Computed values

formula  symmetry  case  functional  remark  result
Si  No. 227  Cl on an interstitial site at the 90° Lomer dislocation, Burgers vector 1/2⟨110⟩, line along ⟨110⟩, glide plane (001), core structure: 5/7 ring, one defect per 15.4 Å of line  DFT-r2SCAN  this method missed its lab check; the crystal between the cell's cores is strongly sheared  segregation energy to the dislocation with E_F at VBM + 0.21 eV, sign chosen so that positive means attraction 2.63 eV; segregation energy to the dislocation with E_F at VBM + 0.54 eV, sign chosen so that positive means attraction 2.63 eV
SiC  No. 216  V_C at the C core of the Lomer edge dislocation, Burgers vector 1/2⟨110⟩, line along ⟨110⟩, glide plane (001), core structure: 5/7 ring, one defect per 12.3 Å of line  DFT-r2SCAN  this method missed its lab check in Si; the crystal between the cell's cores is strongly sheared  segregation energy to the dislocation with E_F at VBM + 0.34 eV, sign chosen so that positive means attraction 1.40 eV; segregation energy to the dislocation with E_F at VBM + 1.66 eV, sign chosen so that positive means attraction 2.25 eV